Calculated properties

Formula & Case & Functional & Remark & log10 θeq of the intact molecule at 250 °C, neglecting reactions \\
\hline
amorphous SiO₂ with 4.1 OH/nm² & bis(ethylcyclopentadienyl)ruthenium adsorbed on a full inhibitor layer of butyl(dimethylamino)dimethylsilane (bound by SiMe2(nBu)(NMe2) + H* → SiC6H15* + C2H7N; 2.1 per nm²), in-plane cell area 1.45 nm², pressure of the gas 10 Pa & transition-state theory on r2SCAN+rVV10 & not checked against measurements; one patch of a glass that a learned potential made; the slab has a lower form; with estimated vibrations & -8.2 \\